Computed values

| compound | symmetry | system | method | remark | surface energy [J/m²] |
|---|---|---|---|---|---|
| hexagonal Sr2IrO4 | P-62m, #189 | (11-21)-oriented surface | r2SCAN | may be polar | 1.0 |